First-principles data

[r2SCAN+rVV10] wz-GaN:Zn,Ti with 8.33% Zn and 8.33% Ti as percentages of all cation sites, (0001) film at 0% biaxial strain, one quasi-random Ga40Zn4Ti4N48 cell: mean internal parameter u = 0.3782
[r2SCAN+rVV10] wz-GaN:Be,Hf with 25% Be and 25% Hf as percentages of all cation sites, stress-free, one quasi-random Ga24Be12Hf12N48 cell: mean internal parameter u = 0.3968